Calculated properties

the second transition state in the aqueous cleavage of the Si-O bond of Si(OH)3-OB(OH)2 (a cluster model of borosilicate glass) by H2F3⁻ (3 further explicit waters, etchant at 1 mol/L, associative path; at this point: Si-O breaks and 2 H transfers) was studied in ωB97M-V/SMD//B3LYP-D4, where its Wiberg index of the scissile Si–O bond to the leaving group equals 0.37, its net atomic charge of the silicon centre from intrinsic atomic orbitals equals 1.92 e and its IAO partial charge of the leaving oxygen atom equals -0.77 e.
Within ωB97M-V/SMD//B3LYP-D4, third intermediate, HF(aq) cleavage of Si-O in SiF3-OSi(OH)3 (cluster model of SiO2) (4 further explicit waters, etchant at 1 mol/L, associative path; at this point: adduct) is found to have a Wiberg index of the scissile Si–O bond to the leaving group of 0.38, a net atomic charge of the silicon centre from intrinsic atomic orbitals of 2.00 e and an IAO partial charge of the leaving oxygen atom of -0.86 e.
the fourth transition state in the aqueous cleavage of the Si-O bond of SiF3-OH by water (helped by H3PO4) (3 further explicit waters, etchant at 1 mol/L, associative path; at this point: Si-O breaks) was studied in ωB97M-V/SMD//B3LYP-D4, where its Wiberg index of the scissile Si–O bond to the leaving group equals 0.25, its net atomic charge of the silicon centre from intrinsic atomic orbitals equals 2.06 e and its IAO partial charge of the leaving oxygen atom equals -0.69 e.
the first transition state in the aqueous cleavage of the Si-O bond of SiF3-OHf(OH)3 (a cluster model of a silicate of Hf) by H3PO4 (3 further explicit waters, etchant at 1 mol/L, associative path; at this point: Si-O forms) was studied in ωB97M-V/SMD//B3LYP-D4, where its Wiberg index of the scissile Si–O bond to the leaving group equals 0.84, its net atomic charge of the silicon centre from intrinsic atomic orbitals equals 2.05 e, its IAO partial charge of the leaving oxygen atom equals -0.95 e and its Si-O Wiberg bond order (forming bond) equals 0.18.
the first intermediate in the aqueous cleavage of the Si-O bond of Si(OH)3-OC2H5 (a cluster model of deposited SiO2) by water (helped by H3PO4) (3 further explicit waters, etchant at 1 mol/L, associative path; at this point: adduct) was studied in ωB97M-V/SMD//B3LYP-D4, where its Wiberg index of the scissile Si–O bond to the leaving group equals 0.43, its net atomic charge of the silicon centre from intrinsic atomic orbitals equals 1.88 e and its IAO partial charge of the leaving oxygen atom equals -0.57 e.
the second transition state in the aqueous cleavage of the Si-O bond of Si(OH)3-OSO2OH (a cluster model of SiO2 in sulfuric acid) by H3PO4 with H3O⁺ (3 further explicit waters, etchant at 1 mol/L, its parts already together, associative path; at this point: H transfer) was studied in ωB97M-V/SMD//B3LYP-D4, where its Wiberg index of the scissile Si–O bond to the leaving group equals 0.60, its net atomic charge of the silicon centre from intrinsic atomic orbitals equals 1.89 e and its IAO partial charge of the leaving oxygen atom equals -0.96 e.
the TS2 structure on the Si–O cleavage pathway of SiF3-OSi(OH)3 (a molecular model of SiO2) reacting with H3PO4 in water (4 further explicit waters, etchant at 1 mol/L, associative path; at this point: Si-O forms) was studied in ωB97M-V/SMD//B3LYP-D4, where its Wiberg index of the scissile Si–O bond to the leaving group equals 0.63, its net atomic charge of the silicon centre from intrinsic atomic orbitals equals 2.00 e, its IAO partial charge of the leaving oxygen atom equals -1.01 e and its Si-O Wiberg bond order (forming bond) equals 0.06.
Within ωB97M-V/SMD//B3LYP-D4, the second transition state in the aqueous cleavage of the Si-O bond of SiH2(GeH3)-OH (a cluster model of SiGe) by HF (3 further explicit waters, etchant at 1 mol/L, associative path; at this point: 2 H transfers) is found to have a Wiberg index of the scissile Si–O bond to the leaving group of 0.51, a net atomic charge of the silicon centre from intrinsic atomic orbitals of 0.95 e and an IAO partial charge of the leaving oxygen atom of -0.90 e.
the second intermediate in the aqueous cleavage of the Si-O bond of Si(OSiH3)(OH)2-OSiH3 (a cluster model of SiO2) by water (2 further explicit waters, in pure water, associative path; at this point: adduct) was studied in ωB97M-V/SMD//B3LYP-D4, where its Wiberg index of the scissile Si–O bond to the leaving group equals 0.52, its net atomic charge of the silicon centre from intrinsic atomic orbitals equals 1.86 e and its IAO partial charge of the leaving oxygen atom equals -1.01 e.
Within ωB97M-V/SMD//B3LYP-D4, the first intermediate in the aqueous cleavage of the Si-O bond of SiF3-OSn(OH)3 (a cluster model of a silicate of Sn) by HF2⁻ (3 further explicit waters, etchant at 1 mol/L, associative path; at this point: adduct) is found to have a Wiberg index of the scissile Si–O bond to the leaving group of 0.80, a net atomic charge of the silicon centre from intrinsic atomic orbitals of 2.01 e and an IAO partial charge of the leaving oxygen atom of -1.06 e.
the third intermediate in the aqueous cleavage of the Si-O bond of SiF3-OHf(OH)3 (a cluster model of a silicate of Hf) by HF2⁻ (3 further explicit waters, etchant at 1 mol/L, associative path; at this point: adduct) was studied in ωB97M-V/SMD//B3LYP-D4, where its Wiberg index of the scissile Si–O bond to the leaving group equals 0.47, its net atomic charge of the silicon centre from intrinsic atomic orbitals equals 1.99 e and its IAO partial charge of the leaving oxygen atom equals -0.82 e.
the intermediate in the aqueous cleavage of the Si-O bond of Si(OSiH3)2F-OSiH3 (a cluster model of SiO2) by acetic acid (3 further explicit waters, etchant at 1 mol/L, associative path; at this point: adduct) was studied in ωB97M-V/SMD//B3LYP-D4, where its Wiberg index of the scissile Si–O bond to the leaving group equals 0.69, its net atomic charge of the silicon centre from intrinsic atomic orbitals equals 1.90 e and its IAO partial charge of the leaving oxygen atom equals -1.00 e.
the first intermediate in the aqueous cleavage of the Si-O bond of SiF3-OTi(OH)3 (a cluster model of a silicate of Ti) by OH⁻ (3 further explicit waters, etchant at 1 mol/L, associative path; at this point: adduct) was studied in ωB97M-V/SMD//B3LYP-D4, where its Wiberg index of the scissile Si–O bond to the leaving group equals 0.70, its net atomic charge of the silicon centre from intrinsic atomic orbitals equals 1.98 e and its IAO partial charge of the leaving oxygen atom equals -0.89 e.
Within ωB97M-V/SMD//B3LYP-D4, the first transition state in the aqueous cleavage of the Si-O bond of Si-OH at a corner of the cube Si8O12, whose other corners bear H (a cluster model of SiO2) by F⁻ (3 further explicit waters, etchant at 1 mol/L, associative path; at this point: Si-F forms) is found to have a Wiberg index of the scissile Si–O bond to the leaving group of 0.77, a net atomic charge of the silicon centre from intrinsic atomic orbitals of 1.92 e, an IAO partial charge of the leaving oxygen atom of -0.91 e and a Si-F Wiberg bond order (forming bond) of 0.20.
the third transition state in the aqueous cleavage of the Si-O bond of SiF3-OAl(OH)2(H2O) (a cluster model of a silicate of Al) by F⁻ (3 further explicit waters, etchant at 1 mol/L, associative path; at this point: Si-O forms) was studied in ωB97M-V/SMD//B3LYP-D4, where its Wiberg index of the scissile Si–O bond to the leaving group equals 0.57, its net atomic charge of the silicon centre from intrinsic atomic orbitals equals 2.06 e, its IAO partial charge of the leaving oxygen atom equals -0.88 e and its Si-O Wiberg bond order (forming bond) equals 0.05.
Within ωB97M-V/SMD//B3LYP-D4, the first intermediate in the cleavage of the Si–O bond of the SiO2 cluster model Si(OH)2F-OSi(OH)3 by HF in aqueous solution (1 further explicit water, etchant at 1 mol/L, associative path; at this point: adduct) is found to have a Wiberg index of the scissile Si–O bond to the leaving group of 0.64, a net atomic charge of the silicon centre from intrinsic atomic orbitals of 1.97 e and an IAO partial charge of the leaving oxygen atom of -1.03 e.
Within ωB97M-V/SMD//B3LYP-D4, the first transition state in the aqueous cleavage of the Si-O bond of Si(OH)2-O in the ring Si(OH)2O(SiH2O)2 (a cluster model of strained SiO2) by two HF (3 further explicit waters, etchant at 1 mol/L, its parts already together, associative path; at this point: Si-F forms) is found to have a Wiberg index of the scissile Si–O bond to the leaving group of 0.69, a net atomic charge of the silicon centre from intrinsic atomic orbitals of 1.91 e, an IAO partial charge of the leaving oxygen atom of -1.01 e and a Si-F Wiberg bond order (forming bond) of 0.23.
Within ωB97M-V/SMD//B3LYP-D4, the first transition state in the aqueous cleavage of the Si-O bond of Si(OSiH3)F2-OSiH3 (a cluster model of SiO2) by OH⁻ (4 further explicit waters, etchant at 1 mol/L, associative path; at this point: Si-O forms and H transfer) is found to have a Wiberg index of the scissile Si–O bond to the leaving group of 0.75, a net atomic charge of the silicon centre from intrinsic atomic orbitals of 2.01 e, an IAO partial charge of the leaving oxygen atom of -1.01 e and a Si-O Wiberg bond order (forming bond) of 0.20.
the intermediate in the aqueous cleavage of the Si-O bond of Si(CF3)(OH)2-OSiH3 (a cluster model of a low-k film or a silane's monolayer) by OH⁻ (3 further explicit waters, etchant at 1 mol/L, associative path; at this point: adduct) was studied in ωB97M-V/SMD//B3LYP-D4, where its Wiberg index of the scissile Si–O bond to the leaving group equals 0.53, its net atomic charge of the silicon centre from intrinsic atomic orbitals equals 1.73 e and its IAO partial charge of the leaving oxygen atom equals -1.02 e.
the fourth intermediate in the aqueous cleavage of the Si-O bond of Si(OSiH3)2F-OSiH3 (a cluster model of SiO2) by water (helped by F⁻) (3 further explicit waters, etchant at 1 mol/L, associative path; at this point: adduct) was studied in ωB97M-V/SMD//B3LYP-D4, where its Wiberg index of the scissile Si–O bond to the leaving group equals 0.39, its net atomic charge of the silicon centre from intrinsic atomic orbitals equals 1.90 e and its IAO partial charge of the leaving oxygen atom equals -0.87 e.
the first intermediate in the cleavage of the Si–O bond of the SiO2 cluster model Si(OSiH3)(OH)2-OSiH3 by H3PO4 in aqueous solution (1 further explicit water, etchant at 1 mol/L, associative path; at this point: adduct) was studied in ωB97M-V/SMD//B3LYP-D4, where its Wiberg index of the scissile Si–O bond to the leaving group equals 0.68, its net atomic charge of the silicon centre from intrinsic atomic orbitals equals 1.88 e and its IAO partial charge of the leaving oxygen atom equals -1.01 e.
Within ωB97M-V/SMD//B3LYP-D4, the fourth transition state in the aqueous cleavage of the Si-O bond of Si(OH)2F-OSi(OH)3 (a cluster model of SiO2) by acid hydrolysis with H3O⁺ (4 further explicit waters, etchant at 1 mol/L, associative path; at this point: Si-O breaks) is found to have a Wiberg index of the scissile Si–O bond to the leaving group of 0.21, a net atomic charge of the silicon centre from intrinsic atomic orbitals of 1.97 e and an IAO partial charge of the leaving oxygen atom of -0.87 e.
Within ωB97M-V/SMD//B3LYP-D4, TS1 for Si–O bond cleavage in SiF3-OSi(OH)3 (SiO2 cluster model) by aqueous OH⁻ (no further explicit waters, etchant at 1 mol/L, associative path; at this point: Si-O forms and H transfer) is found to have a Wiberg index of the scissile Si–O bond to the leaving group of 0.82, a net atomic charge of the silicon centre from intrinsic atomic orbitals of 2.10 e, an IAO partial charge of the leaving oxygen atom of -1.03 e and a Si-O Wiberg bond order (forming bond) of 0.13.
the third transition state in the aqueous cleavage of the Si-O bond of SiF-O at a bridgehead of the cage Si(OSiH2O)3SiH (a cluster model of SiO2) by HF (3 further explicit waters, etchant at 1 mol/L, associative path; at this point: Si-O breaks) was studied in ωB97M-V/SMD//B3LYP-D4, where its Wiberg index of the scissile Si–O bond to the leaving group equals 0.25, its net atomic charge of the silicon centre from intrinsic atomic orbitals equals 2.00 e and its IAO partial charge of the leaving oxygen atom equals -0.87 e.
the first intermediate in the aqueous cleavage of the Si-O bond of SiF3-OSn(OH)3 (a cluster model of a silicate of Sn) by water (3 further explicit waters, in pure water, associative path; at this point: adduct) was studied in ωB97M-V/SMD//B3LYP-D4, where its Wiberg index of the scissile Si–O bond to the leaving group equals 0.82, its net atomic charge of the silicon centre from intrinsic atomic orbitals equals 2.01 e and its IAO partial charge of the leaving oxygen atom equals -1.06 e.
the second transition state in the aqueous cleavage of the Si-O bond of Si(OH)3-OB(OH)3⁻ (a cluster model of borosilicate glass) by HF with H3PO4 (3 further explicit waters, etchant at 1 mol/L, its parts already together, associative path; at this point: H transfer) was studied in ωB97M-V/SMD//B3LYP-D4, where its Wiberg index of the scissile Si–O bond to the leaving group equals 0.52, its net atomic charge of the silicon centre from intrinsic atomic orbitals equals 1.91 e and its IAO partial charge of the leaving oxygen atom equals -0.83 e.
Within ωB97M-V/SMD//B3LYP-D4, the fourth transition state in the aqueous cleavage of the Si-O bond of Si(OH)F2-OSiH3 (a cluster model of SiO2) by acid hydrolysis with H3O⁺ (4 further explicit waters, etchant at 1 mol/L, associative path; at this point: Si-O breaks) is found to have a Wiberg index of the scissile Si–O bond to the leaving group of 0.23, a net atomic charge of the silicon centre from intrinsic atomic orbitals of 2.01 e and an IAO partial charge of the leaving oxygen atom of -0.87 e.
the transition state in the aqueous cleavage of the Si-O bond of Si(CH3)2-O in the ring Si(CH3)2O(SiH2O)3 (a cluster model of a low-k organosilicate) by water (helped by H3PO4) (3 further explicit waters, etchant at 1 mol/L, direct path with no adduct; at this point: Si-O forms, Si-O breaks and 2 H transfers) was studied in ωB97M-V/SMD//B3LYP-D4, where its Wiberg index of the scissile Si–O bond to the leaving group equals 0.39, its net atomic charge of the silicon centre from intrinsic atomic orbitals equals 1.63 e, its IAO partial charge of the leaving oxygen atom equals -0.89 e and its Si-O Wiberg bond order (forming bond) equals 0.38.
the first transition state in the aqueous cleavage of the Si-O bond of Si(OH)2F-OH by HF2⁻ with NH4⁺ (3 further explicit waters, etchant at 1 mol/L, its parts already together, associative path; at this point: Si-F forms and H transfer) was studied in ωB97M-V/SMD//B3LYP-D4, where its Wiberg index of the scissile Si–O bond to the leaving group equals 0.71, its net atomic charge of the silicon centre from intrinsic atomic orbitals equals 1.96 e, its IAO partial charge of the leaving oxygen atom equals -0.89 e and its Si-F Wiberg bond order (forming bond) equals 0.20.
the first transition state in the aqueous cleavage of the Si-O bond of Si(CH3)(OH)2-OSiH3 (a cluster model of a low-k organosilicate) by acid hydrolysis with H3O⁺ (2 further explicit waters, etchant at 1 mol/L, associative path; at this point: Si-O forms and H transfer) was studied in ωB97M-V/SMD//B3LYP-D4, where its Wiberg index of the scissile Si–O bond to the leaving group equals 0.46, its net atomic charge of the silicon centre from intrinsic atomic orbitals equals 1.80 e, its IAO partial charge of the leaving oxygen atom equals -0.84 e and its Si-O Wiberg bond order (forming bond) equals 0.23.
Within ωB97M-V/SMD//B3LYP-D4, the second intermediate in the aqueous cleavage of the Si-O bond of Si(OH)3-OSi(CH3)3 (a cluster model of a silylated oxide or low-k film) by H3PO4 (3 further explicit waters, etchant at 1 mol/L, associative path; at this point: adduct) is found to have a Wiberg index of the scissile Si–O bond to the leaving group of 0.72, a net atomic charge of the silicon centre from intrinsic atomic orbitals of 1.88 e and an IAO partial charge of the leaving oxygen atom of -1.01 e.
Within ωB97M-V/SMD//B3LYP-D4, the first transition state in the aqueous cleavage of the Si-O bond of Si(OH)3-OH by H3PO4 (1 further explicit water, etchant at 1 mol/L, associative path; at this point: Si-O forms and H transfer) is found to have a Wiberg index of the scissile Si–O bond to the leaving group of 0.66, a net atomic charge of the silicon centre from intrinsic atomic orbitals of 1.89 e, an IAO partial charge of the leaving oxygen atom of -0.87 e and a Si-O Wiberg bond order (forming bond) of 0.39.